Q: What does HSE06 give for Al2SeO6 (P42/mnm)?
A: The computed energy gap is 3.55 eV.

Task: estimate the r2SCAN+rVV10 result for Zr6Ru7Al16 (Fm-3m).
Answer: computed energy gap 0.00 eV